Nb2VMn3 (space group P63/mmc) was studied in r²SCAN, where its log moment slope with log volume equals 2.18 and its hydrostatic bulk modulus equals 134 GPa.
Within r²SCAN, monoclinic Rb₂K₂RuO₄ (space group C2/m) is found to have a nearest neighbours (Ru–O) of 1.89 Å, a nearest neighbours (K–O) of 2.72 Å and a nearest neighbours (Rb–O) of 2.78 Å.